DFT results

- trigonal Sn2V2SSe7 (P3m1): HSE06+D3(BJ) computed band gap E_g 0.00 eV
- tetragonal MgO10 (P4/mmm): r2SCAN-L computed band gap E_g 0.00 eV
- tetragonal TiCu4 (I4/m): BLYP computed band gap E_g 0.00 eV
- Pd2InTe (P-6m2): PBEsol computed band gap E_g 0.00 eV
- cubic Rb2KYF6: HSE06 computed band gap E_g 8.15 eV
- orthorhombic PtSeO4 (Cmcm): evGW@r2SCAN computed band gap E_g 1.57 eV
- orthorhombic P (elemental phosphorus) (Fmmm), at 3 GPa: HSE06+D3(BJ) computed band gap E_g 0.00 eV; vs measured: P (black phosphorus) at ambient pressure: band gap = 0.3 eV (multilayer)
- orthorhombic Ca2Zr2S3O3 (Fmm2): GW (G0W0@r2SCAN) computed band gap E_g 2.82 eV